Calculations on gallium orthovanadate (GaVO4) (space group Pnc2) with r²SCAN yield a conduction-band density-of-states effective mass of 13 m_e, an effective DOS Nc (T = 300 K) of 1.1e+21 cm⁻³, an energy separation to the next conduction band of 0.00 eV, a hole effective mass of 3.8 m_e, a hole density-of-states effective mass of 8.3 m_e and a hole effective density of states (Nv) at room temperature of 6e+20 cm⁻³.
With r²SCAN+rVV10, we obtain for C11H5AuCl2F5N (space group P-1) a conduction-band density-of-states effective mass of 2.8 m_e, an effective DOS Nc (T = 300 K) of 1.2e+20 cm⁻³, an energy separation to the next conduction band of 0.01 eV, a hole effective mass of 3.8 m_e, a hole density-of-states effective mass of 4.6 m_e and a hole effective density of states (Nv) at room temperature of 2.4e+20 cm⁻³.
Calculations on Ca2ErUO6 (space group R3) with r²SCAN+U yield a conduction-band density-of-states effective mass of 7.2 m_e, an effective DOS Nc (T = 300 K) of 4.8e+20 cm⁻³, a gap to the next-higher conduction band in the same spin channel of 0.00 eV, a separation between Ec↑ and Ec↓ of 0.19 eV, a hole density-of-states effective mass of 37 m_e and a hole effective density of states (Nv) at room temperature of 5.7e+21 cm⁻³.
Calculations on Li2Ba2ThS5 (space group C2/m) with r²SCAN+rVV10 yield a conduction-band density-of-states effective mass of 0.64 m_e, an effective DOS Nc (T = 300 K) of 1.3e+19 cm⁻³, an energy separation to the next conduction band of 1.02 eV, a hole effective mass of 1.0 m_e, a hole density-of-states effective mass of 2.0 m_e and a hole effective density of states (Nv) at room temperature of 6.9e+19 cm⁻³.
Calculations on KCuI2Br6 (space group P-1) with r²SCAN+rVV10 yield a conduction-band density-of-states effective mass of 3.1 m_e, an effective DOS Nc (T = 300 K) of 1.4e+20 cm⁻³, an energy separation to the next conduction band of 2.15 eV, a hole effective mass of 2.6 m_e, a hole density-of-states effective mass of 5.3 m_e and a hole effective density of states (Nv) at room temperature of 3.1e+20 cm⁻³.
With r²SCAN, we obtain for Sr2(OH)2BrCl (space group P3m1) a conduction-band density-of-states effective mass of 0.40 m_e, an effective DOS Nc (T = 300 K) of 6.3e+18 cm⁻³, an energy separation to the next conduction band of 0.98 eV, a hole effective mass of 3.1 m_e, a hole density-of-states effective mass of 6.0 m_e and a hole effective density of states (Nv) at room temperature of 3.7e+20 cm⁻³.
Calculations on CsCaTmCl6 (space group P312) with r²SCAN+rVV10 yield a conduction-band density-of-states effective mass of 6.9 m_e, an effective DOS Nc (T = 300 K) of 4.6e+20 cm⁻³, an energy separation to the next conduction band of 0.00 eV, a hole effective mass of 8.7 m_e, a hole density-of-states effective mass of 16 m_e and a hole effective density of states (Nv) at room temperature of 1.6e+21 cm⁻³.
Calculations on Ag2TeI4 (space group I4/m) with r²SCAN+rVV10 yield a conduction-band density-of-states effective mass of 2.7 m_e, an effective DOS Nc (T = 300 K) of 1.1e+20 cm⁻³, an energy separation to the next conduction band of 0.20 eV, a hole effective mass of 2.1 m_e, a hole density-of-states effective mass of 4.7 m_e and a hole effective density of states (Nv) at room temperature of 2.5e+20 cm⁻³.
With r²SCAN+rVV10, we obtain for CaLaAsSe (space group R3m) a conduction-band density-of-states effective mass of 0.97 m_e, an effective DOS Nc (T = 300 K) of 2.4e+19 cm⁻³, an energy separation to the next conduction band of 1.84 eV, a hole effective mass of 0.91 m_e, a hole density-of-states effective mass of 1.3 m_e and a hole effective density of states (Nv) at room temperature of 3.9e+19 cm⁻³.
With r²SCAN, we obtain for Ba3CdRe2O9 (space group P-3m1) a conduction-band density-of-states effective mass of 4.2 m_e, an effective DOS Nc (T = 300 K) of 2.1e+20 cm⁻³, a gap to the next-higher conduction band in the same spin channel of 0.02 eV, a hole effective mass of 2.4 m_e, a hole density-of-states effective mass of 5.8 m_e and a hole effective density of states (Nv) at room temperature of 3.5e+20 cm⁻³.
With r²SCAN, we obtain for IrSbSe (space group Pca21) a conduction-band density-of-states effective mass of 0.68 m_e, an effective DOS Nc (T = 300 K) of 1.4e+19 cm⁻³, an energy separation to the next conduction band of 0.45 eV, a hole effective mass of 0.50 m_e, a hole density-of-states effective mass of 1.7 m_e and a hole effective density of states (Nv) at room temperature of 5.7e+19 cm⁻³.
Calculations on Na2NpTe3 (space group C2/m) with r²SCAN+rVV10 yield a conduction-band density-of-states effective mass of 14 m_e, an effective DOS Nc (T = 300 K) of 1.3e+21 cm⁻³, a gap to the next-higher conduction band in the same spin channel of 0.02 eV, a hole effective mass of 4.8 m_e, a hole density-of-states effective mass of 6.6 m_e and a hole effective density of states (Nv) at room temperature of 4.3e+20 cm⁻³.
With r²SCAN+rVV10, we obtain for K4Re2OCl10 (space group I4/mmm) a conduction-band density-of-states effective mass of 15 m_e, an effective DOS Nc (T = 300 K) of 1.4e+21 cm⁻³, a gap to the next-higher conduction band in the same spin channel of 0.00 eV, a hole effective mass of 4.1 m_e, a hole density-of-states effective mass of 7.4 m_e and a hole effective density of states (Nv) at room temperature of 5e+20 cm⁻³.
Calculations on CsAgBiCl6 (space group C2) with r²SCAN+rVV10 yield a conduction-band density-of-states effective mass of 13 m_e, an effective DOS Nc (T = 300 K) of 1.2e+21 cm⁻³, a gap to the next-higher conduction band in the same spin channel of 3.44 eV, a hole effective mass of 21 m_e, a hole density-of-states effective mass of 9.2 m_e and a hole effective density of states (Nv) at room temperature of 7e+20 cm⁻³.
Calculations on NaLi2PaS4 (space group P2/m) with r²SCAN yield a conduction-band density-of-states effective mass of 13 m_e, an effective DOS Nc (T = 300 K) of 1.1e+21 cm⁻³, an energy separation to the next conduction band of 0.10 eV, a hole effective mass of 1.4 m_e, a hole density-of-states effective mass of 4.2 m_e and a hole effective density of states (Nv) at room temperature of 2.2e+20 cm⁻³.
Calculations on KSrCrF6 (space group P-31c) with r²SCAN+U yield a conduction-band density-of-states effective mass of 12 m_e, an effective DOS Nc (T = 300 K) of 1e+21 cm⁻³, a gap to the next-higher conduction band in the same spin channel of 0.00 eV, a separation between Ec↑ and Ec↓ of 0.85 eV, a hole density-of-states effective mass of 31 m_e and a hole effective density of states (Nv) at room temperature of 4.2e+21 cm⁻³.
Calculations on Li7N2I (space group R3m) with r²SCAN yield a conduction-band density-of-states effective mass of 0.34 m_e, an effective DOS Nc (T = 300 K) of 5e+18 cm⁻³, an energy separation to the next conduction band of 1.76 eV, a hole effective mass of 31 m_e, a hole density-of-states effective mass of 27 m_e and a hole effective density of states (Nv) at room temperature of 3.6e+21 cm⁻³.
Calculations on CsZn4(BO3)3 (space group P2/c) with r²SCAN yield a conduction-band density-of-states effective mass of 0.46 m_e, an effective DOS Nc (T = 300 K) of 7.9e+18 cm⁻³, an energy separation to the next conduction band of 0.85 eV, a hole effective mass of 4.3 m_e, a hole density-of-states effective mass of 7.0 m_e and a hole effective density of states (Nv) at room temperature of 4.7e+20 cm⁻³.
Calculations on Cs3WCl7 (space group P4/mbm) with r²SCAN+U+rVV10 yield a conduction-band density-of-states effective mass of 5.4 m_e, an effective DOS Nc (T = 300 K) of 3.2e+20 cm⁻³, a gap to the next-higher conduction band in the same spin channel of 0.95 eV, a hole effective mass of 8.8 m_e, a hole density-of-states effective mass of 6.4 m_e and a hole effective density of states (Nv) at room temperature of 4.1e+20 cm⁻³.
Calculations on AuRhS2 (space group C2/c) with r²SCAN yield a conduction-band density-of-states effective mass of 0.56 m_e, an effective DOS Nc (T = 300 K) of 1e+19 cm⁻³, an energy separation to the next conduction band of 0.89 eV, a hole effective mass of 0.55 m_e, a hole density-of-states effective mass of 2.2 m_e and a hole effective density of states (Nv) at room temperature of 8.4e+19 cm⁻³.
With r²SCAN+rVV10, we obtain for Sr2NdPaS6 (space group P21/c) a conduction-band density-of-states effective mass of 17 m_e, an effective DOS Nc (T = 300 K) of 1.8e+21 cm⁻³, an energy separation to the next conduction band of 0.00 eV, a hole effective mass of 1.7 m_e, a hole density-of-states effective mass of 4.7 m_e and a hole effective density of states (Nv) at room temperature of 2.5e+20 cm⁻³.
Calculations on CaRh2P2 (space group P3221) with r²SCAN yield a conduction-band density-of-states effective mass of 0.45 m_e, an effective DOS Nc (T = 300 K) of 7.6e+18 cm⁻³, an energy separation to the next conduction band of 0.33 eV, a hole effective mass of 1.1 m_e, a hole density-of-states effective mass of 4.3 m_e and a hole effective density of states (Nv) at room temperature of 2.3e+20 cm⁻³.
With r²SCAN+rVV10, we obtain for C6H2O2N2Cl2 (space group P-1) a conduction-band density-of-states effective mass of 3.1 m_e, an effective DOS Nc (T = 300 K) of 1.3e+20 cm⁻³, an energy separation to the next conduction band of 0.14 eV, a hole effective mass of 6.7 m_e, a hole density-of-states effective mass of 9.1 m_e and a hole effective density of states (Nv) at room temperature of 6.9e+20 cm⁻³.
With r²SCAN+U, we obtain for K9Fe2O7 (space group P213) a conduction-band density-of-states effective mass of 0.29 m_e, an effective DOS Nc (T = 300 K) of 3.9e+18 cm⁻³, a gap to the next-higher conduction band in the same spin channel of 1.14 eV, a separation between Ec↑ and Ec↓ of 0.37 eV, a hole density-of-states effective mass of 20 m_e and a hole effective density of states (Nv) at room temperature of 2.3e+21 cm⁻³.